DFT results

Q: What does DFT (r2SCAN) give for an ordered alloy with Si on 1 of 8 P sites in indium phosphide in F-43m (charge-neutral In8P7Si cell with F-43m symmetry, sheared on the (111) plane in the [11-2] direction, remaining stresses relaxed to zero)?
A: The strain normal to the shear plane at 21% shear strain is -0.8 %, the strain normal to the shear plane at 24.5% shear strain is -1.0 %, the strain normal to the shear plane at 28% shear strain is -1.3 %, the strain normal to the shear plane at 31.5% shear strain is -1.6 %, the strain normal to the shear plane at 35% shear strain is -2.0 % and the strain normal to the shear plane at 38.5% shear strain is -2.3 %.

Q: What does DFT (r2SCAN) give for a vacancy on an O site with F incorporated, near the interface of Al2O3 on InP(001) with In termination (0.1 Å into the amorphous Al2O3 from interface 1, the upper cation-terminated (001) face of InP against Al2O3) (remark: one site in one model; includes a wider rearrangement of the stack; not checked against measurements)?
A: The energy required to remove the F atom to a free neutral atom at fixed defect charge +1 is 7.11 eV, the energy required to remove the F atom to a free neutral atom at fixed defect charge 0 is 5.67 eV, the energy required to remove the F atom to a free neutral atom at fixed defect charge -1 is 5.64 eV, the F binding energy relative to the gas-phase atom (positive when bound, EF midway between the VBM and CBM of InP) is 6.62 eV and the BE w.r.t. free F atom (positive = bound, EF at InP CB edge) is 6.12 eV.

Task: estimate the rev-vdW-DF2 result for the reaction Al(N(CH3)2)3* → Al(N(CH3)2)2* + N(CH3)2* on Al-terminated θ-CuAl2(001) precovered with 2.2 acac per nm² (1.83 nm² cell, acac: acetylacetonate) (remark: the layer has a lower arrangement that the search missed; the surface itself rearranges; the layer rearranges into a higher form than its reference, and a lower one may exist).
Answer: TS Al···N distance (bond cleavage) 3.49 angstrom, imaginary frequency of the transition state (magnitude, rigid slab) 68 1/cm, net adsorbate charge at the transition state from Bader analysis -1.47 e and zero-point energy correction to the forward activation energy -0.03 eV

Task: estimate the hybrid DFT (HSE06) result for Cr on Ge's site in rutile GeO2 in P42/mnm (in its lowest form at each charge) (remark: the supercell may bias an open shell's anisotropy; not checked against measurements).
Answer: defect level E(+1/0) − Ev, hydrostatic strain with ΔV/V₀ = -1.5% 0.223 eV, defect level E(+1/0) − Ev, hydrostatic strain with ΔV/V₀ = +1.5% 0.208 eV, (+1/0) charge transition level above the VBM at -2% biaxial strain in the (001) plane 0.221 eV, (+1/0) charge transition level above the VBM at +2% biaxial strain in the (001) plane 0.277 eV, defect level E(+1/0) − Ev, uniaxially stressed along [100] to -1% strain 0.217 eV and defect level E(+1/0) − Ev, uniaxially stressed along [100] to +1% strain 0.224 eV

Task: estimate the r2SCAN+rVV10 result for the band of the Si-O stretch of OH bonded to Hf and Si (one mode per cell) at the reacting site after the step O-Hf(OMe)3* + H2O → O-Hf(OH)(OMe)2* + MeOH (earlier: Hf(OMe)4 monomer binds at O-H and loses OMe as MeOH) on alpha-cristobalite SiO2 (101) surface carrying 4.9 × 10¹⁴ single silanols/cm² (1.6 nm² surface cell) (remark: the product may have lower forms).
Answer: average length of the stretching bonds 1.666 angstrom and longitudinal interatomic force constant (Cartesian IFC) of the bond 20.3 eV/Å²

Q: What does TASK give for a Si vacancy with added H near the interface of Si3N4 on Si(001) (1.2 Å into the Si from interface 1) (remark: one site in one model; one charge is only metastable; includes a wider rearrangement of the stack; the same calculation in HSE06 missed its lab check)?
A: The thermodynamic transition level ε(-1/-2) relative to the Si valence band maximum is 3.82 eV and the thermodynamic transition level ε(-1/-3) relative to the Si valence band maximum is 3.01 eV.

Q: What does DFT-PBEsol give for the band of the Si-O stretch of OH bonded to Si (mixed with the motion of the slab's own bonds; bend of OH bonded to Si; 2 modes per cell) at the reacting site after the step O-H* + HfCl4 → O-HfCl3* + HCl on Si0.5Ge0.5(100), with OH on each dimer's Si and H on its Ge, on alternate sides of the row (1.2 nm² surface cell) (remark: one random arrangement of the alloy; the product may have lower forms)?
A: The mean harmonic wavenumber weighted by IR intensity is 872 1/cm.

Task: estimate the DFT (r2SCAN) result for a pair made of a substitutional Se impurity and Cl in an interstitial position in diamond cubic silicon in Fd-3m (energetically preferred configuration in each charge state).
Answer: Ω_rel at q = 0 22.2 Å^3, lower bound over defect orientations of the formation energy change per unit tensile biaxial strain in the (001) plane, defect charge 0 -190 meV/%, largest (most positive or least negative) strain derivative of the formation energy among defect orientations, (001) biaxial tension, q = 0 -160 meV/%, lowest slope of formation energy vs. tensile strain among defect orientations, uniaxial stress along [110], charge 0 -193 meV/% and strain sensitivity of the defect formation energy under [110] uniaxial tensile stress, signed maximum over orientations (q = 0) 14 meV/%

Task: estimate the DFT (r2SCAN) result for an O atom (bonded to 3 In and 1 Ga; 3.31 Å from the defect) at an O vacancy holding two H (charge 0; as two H on metals; the missing O was bonded to 1 In and 2 Zn; nearest metals Zn at 2.0 Å, In at 2.0 Å, Zn at 2.3 Å, In at 3.2 Å and Ga at 3.5 Å) in a-In–Ga–Zn–O with cation ratio In:Ga:Zn = 3:1:2 (remark: not checked against measurements; a learned potential made the glass; with the core hole its sign may differ).
Answer: O 1s binding energy shift in the initial-state approximation, relative to the O mean in the pristine film 0.03 eV and change in the atom's initial-state O 1s binding energy on introducing the defect -0.13 eV

Q: What does DFT (r2SCAN) give for Si on Ga's site with added H near the interface of SiO2 on the polar faces of GaN (distance from interface 1 3.3 Å, within GaN, (0001) Ga-face in contact with SiO2) (remark: one site in one model; its depth differs with its charge; the same calculation in HSE06 missed its lab check)?
A: The trap energy ET − EV for the +2/+1 transition, with respect to the GaN valence band is 1.57 eV and the trap energy ET − EV for the +1/0 transition, with respect to the GaN valence band is 2.09 eV.

Task: estimate the RPBE on rescaled r2SCAN geometries result for Cl in an interstitial position in palladium silicide in P-62m (stablest site, Cl surrounded by 9 Pd and 2 Si atoms, host Si shifted off lattice sites, Cl reservoir: Cl2 gas) (remark: not checked against measurements).
Answer: heat of solution without zero-point correction 2.40 eV and energy of dissolution (r2SCAN ZPVE included) 2.42 eV

Q: What does r2SCAN+rVV10 give for an m-ZrO2 (001) slab in vacuum (P21/c, 6 cation layers) (2×1 cell, bare, 2 Gd on Zr sites and 1 O vacancy per 54 Å² cell, dopants in the outermost cation layer) (remark: not checked against measurements; the k-mesh can miss a band edge; 4f levels left out)?
A: The ionization energy (IE) on the side nearer the dopant atoms is 6.61 eV, the ionisation potential of the surface furthest from the dopants is 7.84 eV, the electron affinity Eea of the film face nearer the dopant atoms is 2.62 eV, the χ (surface far from the dopants) is 3.85 eV and the calculated band gap Eg (counting any surface states) is 3.99 eV.

Task: estimate the DFT (r2SCAN) result for the As_Al defect near the Al2O3/In0.5Ga0.5As(001) interface with cation termination (1.5 Å into the amorphous Al2O3 from interface 1, the upper cation-terminated (001) face of In0.5Ga0.5As against Al2O3, at a site bonded to 4 O, Fermi level at the VBM of In0.5Ga0.5As, against grey As and fcc Al) (remark: one site in one model; not converged with the cell's size; not checked against measurements).
Answer: ΔHf (q = -1) 5.38 eV

Q: What does r2SCAN+rVV10//rev-vdW-DF2 give for the reaction MoCpN(CO)* → MoCpN* + CO* on Mo(110) precovered with 10.7 O per nm² (supercell area of 1.12 nm²) (remark: the same calculation in rev-vdW-DF2 missed its lab check on clean surfaces' barriers; the layer rearranges into a higher form than its reference, and a lower one may exist; the layer has a lower arrangement that the search missed; the barrier may be far too high, as the path may not begin at the reactant's lowest pose)?
A: The activation barrier relative to the adsorbed reactant is 1.62 eV.

Q: What does r2SCAN+rVV10 give for the reaction I* + H* → HI(g) (recombinative desorption) at two bonded surface atoms (Ge-I and Ge-H) on otherwise H-covered Ge(110) (1.36 nm² cell)?
A: The ZPE contribution to the activation energy is -0.08 eV and the zero-point vibrational contribution to the energy of reaction to the separated products is -0.09 eV.

Q: What does r2SCAN+rVV10//rev-vdW-DF2 give for the reaction Si3H8* + Br* → SiH3SiH2SiH2* + HBr* on Si-terminated tetragonal WSi2(112) precovered with 6.4 Br per nm² (1.24 nm² cell) (remark: not checked against measurements; the surface itself rearranges; the layer rearranges into a higher form than its reference, and a lower one may exist; the layer rearranges into a lower form than its reference; the layer has a lower arrangement that the search missed)?
A: The ΔE of reaction with adsorbates at infinite separation is 1.40 eV.

Task: estimate the LAK on r2SCAN geometries result for an O atom (bonded to 4 Zn; 2.95 Å from the defect) at interstitial H (charge +1; as a hydroxyl; nearest metals Zn at 2.4 Å, Zn at 2.5 Å, Zn at 2.7 Å, In at 2.8 Å and Zn at 3.0 Å) in amorphous In-Zn mixed oxide with a molar In-to-Zn ratio of 1:3 (remark: such values missed their lab check; a learned potential made the glass).
Answer: C_Q(¹⁷O) -2.13 MHz

Task: estimate the RPBE ΔSCF on r2SCAN+rVV10 geometries result for a Si atom (bonded to 2 H and 2 N, and to 2 Cu of the surface) of intact adsorbed SiH2(NHtBu)2 on clean Cu(111) (areal coverage of 0.67 per square nanometer) (remark: not checked against measurements).
Answer: core-level Si 2p3/2 binding-energy shift (relative to Si bonded to 2 H and 2 N in gaseous SiH2(NHtBu)2, after adding the adsorbate-free surface's work function) -0.69 eV

Task: estimate the r2SCAN+rVV10 on rev-vdW-DF2 geometries result for an ordered monolayer of the phosphonic acid C6H7O3P (R-PO(OH)2 → RPO3H* + H*, R = phenyl, H* on a surface anion) on bare tetragonal SrTiO3(001), SrO-ended (packing density 3.3 molecules/nm², 1 per supercell) (remark: not checked against measurements; protons moved, so the layer isn't quite the equation's product).
Answer: reaction energy per molecule relative to the uncoated surface and gas-phase molecules (negative = favorable) -3.41 eV

Q: What does LAK ΔSCF on r2SCAN geometries give for an O atom (bonded to 2 Zr at 1.96 to 2.11 Å with an angle of 120°; 1.4 Å from the defect's centre; 4.3 Å into the amorphous ZrO2 from the electrode's outer plane) at an O vacancy (4.1 Å into the amorphous ZrO2 from the electrode's outer plane) in a stack of amorphous ZrO2 film with TiN(001) top and bottom electrodes and 5.2 × 10¹⁴ cm⁻² of extra oxygen (remark: atoms' shifts narrowly missed their lab check; one small model of the interface; includes a wider rearrangement of the stack; atoms move off their sites; a lower structure may be missing; the oxide's binding energies are probably too high)?
A: The O 1s XPS peak position in binding energy (EF = 0, calibrated to one measured peak) is 530.27 eV.

Task: estimate the r2SCAN+rVV10 result for the removal of one surface atom as IrO3(g) on O-adsorbed Ir(100) (θ = 3.4 O/nm², initially adsorbate-free surface) (1.18 nm² supercell) (remark: not checked against measurements; an upper bound).
Answer: E_removal (easiest site found, any ligands from the surface) 7.15 eV

Task: estimate the harmonic transition-state theory on optB88-vdW//rev-vdW-DF2 result for the reaction CHNH2* → CHNH* + H* on Al-terminated NiAl(100) (remark: the same calculation in rev-vdW-DF2 missed its lab check on barriers).
Answer: base-10 logarithm of the forward reaction rate constant in s⁻¹ at 200 °C 6.0, base-10 logarithm of the forward reaction rate constant in s⁻¹ at 300 °C 7.3, base-10 logarithm of the forward reaction rate constant in s⁻¹ at 400 °C 8.2 and common logarithm of the rate constant of the back reaction in s⁻¹ per site, at 300 °C and unit coverages -3.1

Q: What does HSE06 on r2SCAN geometries give for an O atom (bonded to 1 In, 1 Ga and 2 Zn at 1.89 to 2.17 Å) in a-In–Ga–Zn–O with cation ratio In:Ga:Zn = 2:1:3 (defect-free quenched configuration #6) (remark: such values missed their lab check; a learned potential made the glass)?
A: The C_Q(¹⁷O) is 1.75 MHz.

Q: What does RPBE on r2SCAN geometries give for an extra Nb atom in amorphous Ta50Si20N30 (relaxed from the largest voids, mean over sites) (remark: the same calculation in r2SCAN missed its lab check; a learned potential made the glass; single hops understate the barrier to diffusion)?
A: The lowest single-hop migration barrier is 1.59 eV.